{"formula": "SnTe3", "sg": "Cmcm", "xc": "r2SCAN meta-GGA", "remark": "doubtful: it includes the strain energy of another functional's geometry", "ΔE relative to P4/nmm [meV/atom]": 14.81}
{"formula": "AlFeGe", "sg": "No. 131", "xc": "TPSS", "remark": "doubtful: it includes the strain energy of another functional's geometry", "ΔE relative to P4/nmm [meV/atom]": 107.8}
{"formula": "CuHfZr", "sg": "No. 107", "xc": "MS2", "remark": "doubtful: it includes the strain energy of another functional's geometry", "ΔE relative to P4/nmm [meV/atom]": -1.76}
{"formula": "CoVGe", "sg": "No. 186", "xc": "AM05", "remark": "doubtful: it includes the strain energy of another functional's geometry", "ΔE relative to P4/nmm [meV/atom]": -292.1}